## nonpolar layered hexagonal Al0.67Sc0.33N with its layers held flat and silicon substituting for 4.17% of the cations and carbon for 4.17% of the anions, unstressed, disorder represented by a single Al30Sc16Si2C2N46 quasirandom cell
r²SCAN+rVV10 results
remark: not checked against measurements
energy relative to the wurtzite phase: 112.2 meV per formula unit